| Crystal | Symmetry | Case | Theory | Remark | Result |
|---|---|---|---|---|---|
| MnNi$_{2}$Al$_{4}$ intermetallic | R$\bar{3}$m, No. 166 | - | r2SCAN+rVV10 | - | N(E) within ~0.2 eV of E$_{F}$ 0.391 states/eV per atom; spin polarization around the Fermi energy -13.94 %; largest atomic spin magnetic moment 3.273 Bohr magnetons |
| Co6Al | R-3 | at 6 GPa | PBEsol | - | N(E) within ~0.2 eV of E$_{F}$ 1.386 states/eV per atom; spin polarization around the Fermi energy -70.27 %; largest atomic spin magnetic moment 1.505 Bohr magnetons |
| V$_{2}$TiZr$_{2}$N$_{5}$ (vanadium titanium zirconium nitride) | R3m, No. 160 | +1.5% [0001] uniaxial strain, lateral dimensions fixed | SG4 | - | N(E) within ~0.2 eV of E$_{F}$ 0.504 states/eV per atom; strain energy per atom 2.976 meV/atom; σ (uniaxial, tension positive) 6.867 GPa |
| ordered TiGe$_{0.4}$Si$_{0.6}$ | P2/m, No. 10 | under 4.5 GPa | LAK | doubtful | N(E) within ~0.2 eV of E$_{F}$ 0.458 states/eV per atom |
| RuPt$_{3}$Al$_{4}$ intermetallic | P4/mmm, No. 123 | - | optPBE-vdW | - | N(E) within ~0.2 eV of E$_{F}$ 0.293 states/eV per atom |
| NbSnPtS$_{6}$ (niobium tin platinum sulfide) | R3, No. 146 | - | rVV10 | - | N(E) within ~0.2 eV of E$_{F}$ 0.432 states/eV per atom |
| Rh2Pd3 | R-3m | at 4 GPa | r2SCAN+rVV10 | - | N(E) within ~0.2 eV of E$_{F}$ 1.648 states/eV per atom |
| OsRhPtNi intermetallic | Pmmm, No. 47 | - | AM05 | - | N(E) within ~0.2 eV of E$_{F}$ 1.430 states/eV per atom; mean magnitude of the group velocity on the Fermi surface 3.166 10⁵ m/s |
| PtTe (platinum telluride) | P6$_{3}$/mmc, No. 194 | - | MGGAC | - | N(E) within ~0.2 eV of E$_{F}$ 0.511 states/eV per atom; mean magnitude of the group velocity on the Fermi surface 6.308 10⁵ m/s |
| FePt$_{2}$Pd$_{6}$ intermetallic | C2/m, No. 12 | +4.5% [001]/[010] shear strain | HSE06 | - | N(E) within ~0.2 eV of E$_{F}$ 0.477 states/eV per atom; spin polarization around the Fermi energy -48.18 %; largest atomic spin magnetic moment 3.826 Bohr magnetons |
| NbV$_{4}$Rh intermetallic | F$\bar{4}$3m, No. 216 | - | PBEsol | - | N(E) within ~0.2 eV of E$_{F}$ 1.255 states/eV per atom |
| Pd$_{8}$AgAu intermetallic | P2/m, No. 10 | - | r2SCAN+SOC | - | N(E) within ~0.2 eV of E$_{F}$ 1.608 states/eV per atom |
| A15 V$_{3}$Au | - | - | r2SCAN | - | N(E) within ~0.2 eV of E$_{F}$ 1.625 states/eV per atom |
| Co$_{2}$Ni$_{2}$AgAl$_{5}$ intermetallic | P2/m, No. 10 | in the Co$_{2}$Ni$_{2}$CuAl$_{5}$ lattice | LDA | - | N(E) within ~0.2 eV of E$_{F}$ 0.521 states/eV per atom; largest atomic spin magnetic moment 0.001 Bohr magnetons |
| RuPd$_{5}$ intermetallic | C2/m, No. 12 | - | HSE06 | - | N(E) within ~0.2 eV of E$_{F}$ 0.731 states/eV per atom |
| W2Co3Cu | R-3m | - | HSE06 | - | N(E) within ~0.2 eV of E$_{F}$ 0.361 states/eV per atom; spin polarization around the Fermi energy -9.39 %; Voigt–Reuss–Hill shear modulus 106.3 GPa; E$_{VRH}$ 277.9 GPa; C$_{11}$ 409.9 GPa; C$_{12}$ 176.4 GPa |
| ZrTaSe2Te2 | P-3m1 | at 1.5 GPa | optB86b-vdW | - | N(E) within ~0.2 eV of E$_{F}$ 0.487 states/eV per atom |
| GeSeTe | - | isolated sheet | WC | - | N(E) within ~0.2 eV of E$_{F}$ 0.508 states/eV per atom |
| Ti$_{4}$RhCo$_{3}$ intermetallic | P4/mmm, No. 123 | - | PBEsol | - | N(E) within ~0.2 eV of E$_{F}$ 1.159 states/eV per atom; spin polarization around the Fermi energy -0.06 %; largest atomic spin magnetic moment 0.503 Bohr magnetons |
| Ni$_{7}$Ge (nickel germanide) | P$\bar{6}$m2, No. 187 | (0001)-plane biaxial strain: +3.6% | rVV10 | - | N(E) within ~0.2 eV of E$_{F}$ 1.649 states/eV per atom; spin polarization around the Fermi energy -68.00 %; largest atomic spin magnetic moment 0.679 Bohr magnetons; strain energy per atom 26.42 meV/atom; mean in-plane stress σ$_{∥}$ (positive = tensile) 9.500 GPa |
| Ag$_{2}$CuSn$_{2}$ intermetallic | I4/mmm, No. 139 | - | LDA | - | N(E) within ~0.2 eV of E$_{F}$ 0.368 states/eV per atom |
| Ta7Mo | R-3m | +2.4% uniaxial strain along [1-100] | LDA | - | N(E) within ~0.2 eV of E$_{F}$ 1.181 states/eV per atom |
| Ni$_{2}$MoS$_{2}$Se$_{4}$ | P3m1, No. 156 | in the V$_{2}$MoS$_{2}$Se$_{4}$ lattice | rVV10 | - | N(E) within ~0.2 eV of E$_{F}$ 0.459 states/eV per atom |
| tetragonal diplatinum silicide | - | (100)-plane biaxial strain: +3.6% | SCAN+rVV10 | - | N(E) within ~0.2 eV of E$_{F}$ 0.244 states/eV per atom; mean magnitude of the group velocity on the Fermi surface 11.49 10⁵ m/s; strain energy per atom 28.01 meV/atom; mean in-plane stress σ$_{∥}$ (positive = tensile) 7.597 GPa |
| VTiTaC$_{3}$ (vanadium titanium tantalum carbide) | Imm2, No. 44 | - | WC | - | N(E) within ~0.2 eV of E$_{F}$ 0.392 states/eV per atom |
| SrCuSn intermetallic | P6$_{3}$/mmc, No. 194 | - | rev-vdW-DF2 | - | N(E) within ~0.2 eV of E$_{F}$ 0.897 states/eV per atom |
| LaAu$_{2}$Li$_{2}$ intermetallic | I4/mmm, No. 139 | - | PBEsol | - | N(E) within ~0.2 eV of E$_{F}$ 0.478 states/eV per atom; Voigt–Reuss–Hill shear modulus 19.84 GPa; E$_{VRH}$ 53.03 GPa; C$_{11}$ 74.73 GPa; C$_{12}$ 55.14 GPa; C$_{13}$ 38.29 GPa |
| Ta | Fm-3m | - | PBEsol | - | N(E) within ~0.2 eV of E$_{F}$ 1.208 states/eV per atom; mean magnitude of the group velocity on the Fermi surface 5.712 10⁵ m/s; E − E(Cccm) 151.6 meV/atom |
| Zr$_{5}$W$_{2}$ intermetallic | R$\bar{3}$m, No. 166 | - | PBEsol | doubtful: the cells may differ in a second way, such as a distortion that only some of them made, so their differences needn't come from the stated change | N(E) within ~0.2 eV of E$_{F}$ 1.397 states/eV per atom; Voigt–Reuss–Hill shear modulus 35.81 GPa; E$_{VRH}$ 97.55 GPa; C$_{11}$ 169.9 GPa; C$_{12}$ 93.95 GPa; C$_{13}$ 87.46 GPa |
| cerium fluorosulfide | P4/nmm, No. 129 | - | PBEsol+SOC | - | N(E) within ~0.2 eV of E$_{F}$ 2.256 states/eV per atom; largest atomic spin magnetic moment 0.807 Bohr magnetons; largest magnitude of the atomic orbital moment μ$_{L}$ 0.915 Bohr magnetons |
| Hf$_{2}$TaSe$_{6}$ (hafnium tantalum selenide) | R$\bar{3}$, No. 148 | (0001)-plane biaxial strain: -1.6% | HSE06+D3(BJ) | - | N(E) within ~0.2 eV of E$_{F}$ 0.293 states/eV per atom |
| RuRhAl$_{4}$ intermetallic | Cmmm, No. 65 | - | LAK | - | N(E) within ~0.2 eV of E$_{F}$ 0.507 states/eV per atom |